Computed values

SevenNet-0 (machine-learned potential) predicts that ZrSi3Ge4 (P3m1, #156) (remark: doubtful: it relaxed to a cell whose proportions differ from the given one's by over 8%) has a formation energy from the elements of 0.08 eV per atom.

PBE predicts that Ni3Bi4 (C2/m) (+2% biaxial strain in the (001) plane) has an average DOS within approximately ±0.2 eV of the Fermi level of 0.524 states/eV per atom, a strain energy Es of 4.934 meV atom⁻¹ and an avg. in-plane stress (+ = tension) of 1.777 GPa.

PBE+U predicts that Mn3Cr4O6F6 (I-43m, #217) has a volume of 15.7 Å³ per atom.

PBEsol gives β-mercury sulfide a Voigt–Reuss–Hill shear modulus of 15.79 GPa, a polycrystalline Young's modulus (Hill) of 43.62 GPa, a C11 of 71.65 GPa, a C12 of 55.91 GPa, a C44 of 25.10 GPa and a νH of 0.381. When it is measured, the C11 is 81.3 GPa (cubic), the C12 is 62.2 GPa (cubic) and the C44 is 26.4 GPa (cubic).

GFN1-xTB (tight binding) predicts that Ge7Si (Pmm2, #25) (+3% biaxial strain in (100), no Poisson relaxation) has a lowest optical-branch frequency at the BZ center (negative for an imaginary mode) of 64.88 cm⁻¹.

PBEsol predicts that C11b molybdenum disilicide (uniaxial strain ∥ [110]: +0.8%) has an average DOS within approximately ±0.2 eV of the Fermi level of 0.083 states/eV per atom, a strain energy Es of 1.198 meV atom⁻¹ and a uniaxial stress (+ tensile, − compressive) of 3.528 GPa.

PBEsol+U predicts that rutile CrO2 (P42/mnm) (+1.5% uniaxial strain along [001]) has an average DOS within approximately ±0.2 eV of the Fermi level of 0.127 states/eV per atom, a spin polarization near EF of 100 % and a largest single-site spin moment (m_max) of 2.346 Bohr magnetons.

PBEsol predicts that Au2AgSn2 (P3m1) has a volume of 21.8 Å³ per atom.

MACE-MPA-0 (machine-learned potential) gives Au4GeSiSb4 (Amm2, #38) a formation energy from the elements of 0.11 eV per atom.

PET-OMat-S (machine-learned potential) gives BVO4 (I-4, #82) a volume of 15.0 Å³ per atom.

r2SCAN gives normal spinel copper(II) gallate a volume of 10.3 Å³ per atom.

LDA predicts that zinc-blende indium arsenide (+1.5% strain along [111], no Poisson relaxation) has an average nearest-neighbour interatomic distance of 2.620 Å, a shortest center-to-vertex distance in the In coordination polyhedron of 2.620 Å and a first-shell In bond distance (max.) of 2.632 Å.